PBEsol gives a TiNiGa(10-10) slab (P-62m) (t_film = 17.4 Å) a surface formation energy of 2.4 J m⁻². PBEsol gives a K2MgH3F(100) slab (Immm) (t_film = 9.9 Å) a surface formation energy of 0.4 J m⁻². rev-vdW-DF2 gives the (001) surface of MnIr4 (I4/m) (7.6 Å film) (remark: not the ground state; doubtful: it includes the strain energy of another functional's geometry) a surface formation energy of 3.2 J m⁻². r²SCAN predicts that the (001) surface of TiVSn (I4/mmm) (14.3 Å film) has a surface formation energy of 0.9 J m⁻². r²SCAN+SOC predicts that a Nb2CN(11-20) slab (P3m1) (t_film = 7.7 Å) (remark: doubtful: it includes the strain energy of another functional's geometry) has a surface formation energy of 2.7 J m⁻². LDA gives a Ti4MoIr3(100) slab (I4/mmm) (t_film = 8.8 Å) (remark: doubtful: it includes the strain energy of another functional's geometry) a surface formation energy of 2.9 J m⁻². PBEsol predicts that a TaWN2(11-20) slab (P3m1) (t_film = 7.5 Å) (remark: doubtful: the cells may differ in a second way, such as a distortion that only some of them made, so their differences needn't come from the stated change) has a surface formation energy of 1.6 J m⁻². PBEsol gives a ScIn2N3(11-20) slab (P3m1) (t_film = 5.2 Å) a surface formation energy of 1.6 J m⁻². r²SCAN+rVV10 predicts that the (11-20) surface of Ti2CoNi2Si4 (P3m1) (3.8 Å film) has a surface formation energy of 2.3 J m⁻². vdW-DF-C09 gives a Ti3Ta2C4(001) slab (C2/m) (t_film = 19.6 Å) (remark: doubtful: it includes the strain energy of another functional's geometry) a surface formation energy of 3.2 J m⁻². SevenNet-0 (machine-learned potential) predicts that a Hf2CrB6(10-10) slab (P6/mmm) (t_film = 4.6 Å) has a surface formation energy of 2.8 J m⁻². HSE06 gives the (11-20) surface of Y4SeS2 (R-3m) (3.8 Å film) (remark: doubtful: it includes the strain energy of another functional's geometry) a surface formation energy of 1.1 J m⁻².